Simulation summary

| compound | functional | remark | work of separation [J/m²] |
|---|---|---|---|
| orthorhombic PtGe (001) deposited on cubic Ge (100) | r2SCAN+rVV10 | this method failed a lab check: work of separation | 1.71 |